Computed values

- film of Im-3m Ta (110) on P2₁2₁2₁ BeO₂H₂ (101), coincidence cell 2: r2SCAN+rVV10 (remark: this method failed a lab check: work of separation) work of interfacial separation 1.21 J m-2